First-principles data

According to r2SCAN molecular dynamics, one impact of a neutral 15 eV Ar atom on clean (100) surface of MgO (incident along the normal, aimed at a point 0.1 Å from the middle of the widest gap between the top atoms, on a line that passes 1.40 Å from O at the top and 1.45 Å from Mg at the top, slab at 0 K) (remark: the total energy wasn't well conserved; one trajectory, not a mean) has a largest kinetic energy acquired by a recoiling Mg atom of the target of 1.72 eV and a largest kinetic energy acquired by a recoiling O atom of the target of 1.52 eV.